Calculated properties

compound & space group & case & theory & result & measured \\
\hline
hexagonal WC & P-6m2 & - & DFT (PBE) & out-of-plane (c-axis) ρλ product 29.69 10⁻¹⁶ Ω m² & - \\
c-BP & - & - & DFT (PBE) & lattice parameter a 4.546 Å; theoretical density 2.953 g/cm3; average distance from each atom to its closest neighbor 1.969 Å; smallest first-neighbour distance of boron 1.969 Å; distance from boron to the furthest atom in its first coordination sphere 1.969 Å & a = 4.538 Å (sphalerite, 298 K, low-temperature form), density = 2.97 g/cm³ (cubic) \\
Al$_2$CoRu & #123 & - & DFT (PBE) & elastic constant C$_{13}$ 132.1 GPa; elastic constant C$_{33}$ 317.4 GPa; elastic constant C$_{44}$ 123.7 GPa; direction-averaged Drude plasma frequency 5.080 eV; bare in-plane plasma frequency ω$_p$,ab 5.226 eV; Drude ħω_p (c-axis component) 4.775 eV & - \\
Bi$_2$TaSbO$_{10}$ & #99 & at 4.5 gigapascals & DFT (PBE) & theoretical band gap 0.00 eV & - \\
yavapaiite-type MoBaP$_2$O$_8$ & - & under uniaxial strain of -1% in the [001] direction & DFT (PBEsol) & distance from barium to the furthest atom in its first coordination sphere 3.154 Å; average transverse strain 0.263 % & - \\
Hf$_8$C$_5$ & #166 & - & SevenNet-l3i5 (machine-learned potential) & G$_{VRH}$ 85.69 GPa; Hill Young's modulus E$_H$ 219.4 GPa; elastic constant C$_{11}$ 293.4 GPa; elastic constant C$_{12}$ 109.5 GPa; elastic constant C$_{13}$ 105.0 GPa; elastic constant C$_{33}$ 272.7 GPa & - \\
kochkarite (Bi$_4$PbTe$_7$) & #164 & at 4 gigapascals & rev-vdW-DF2 & atomic volume 31.8 Å^3/atom & - \\
LuSbPNF$_2$ & #6 & biaxial ε$_∥$ = +0.8%, (010) plane & DFT (PBE) & lattice parameter a 7.138 Å; length of lattice vector b 3.754 Å; unit-cell edge length c 8.377 Å; theoretical density 5.671 g/cm3; average distance from each atom to its closest neighbor 2.157 Å; smallest first-neighbour distance of lutetium 2.016 Å & - \\